Calculated properties

A vacancy–carbon defect pair (VB–CN) in hexagonal BN (at the measured lattice, charge -1, spin 1/2, about C1 symmetry, nucleus: N with 3 B at 1.42 to 1.63 Å, part of the defect, 2.82 Å from the atom with the most spin) was studied in HSE06 hybrid DFT (remark: a lower, rearranged state exists), where its ¹⁴N Fermi contact hyperfine constant equals 0.15 MHz, its ¹⁴N anisotropic hyperfine constant b (A∥ = a + 2b) equals 0.28 MHz, its quadrupolar coupling constant C_Q for nitrogen-14 equals -2.73 MHz, its asymmetry of the EFG tensor equals 0.54, its net spin within the atom's Voronoi cell equals 0.003 electrons and its atomic p spin population ρ_p (PAW sphere) equals 0.002 electrons.

Within DD-PBE0 on HSE06 geometries, Ca on Al's site next to Li on Al's site in wurtzite AlN [P63mc] (charge 0, spin 1/2, about C1 symmetry, nucleus: N with 4 Al at 1.86 to 1.90 Å, 2.84 Å from the atom with the most spin) is found to have a ¹⁴N Fermi contact hyperfine constant of 5.05 MHz, a ¹⁴N anisotropic hyperfine constant b (A∥ = a + 2b) of 1.40 MHz, a quadrupolar coupling constant C_Q for nitrogen-14 of 0.20 MHz and a net spin within the atom's Voronoi cell of 0.025 electrons.

Within r2SCAN on HSE06 geometries, Sc on Ga's site next to interstitial N in wurtzite GaN [P63mc] (charge +1, spin 1, about Cs symmetry, nucleus: N with 1 N at 1.26 Å, 2 Ga at 1.98 Å and 1 Sc at 2.59 Å, part of the defect, 1.26 Å from the atom with the most spin) (remark: in a test radical the isotropic part was over 25% off the all-electron value) is found to have a ¹⁴N Fermi contact hyperfine constant of 21.2 MHz and a ¹⁴N anisotropic hyperfine constant b (A∥ = a + 2b) of 9.97 MHz.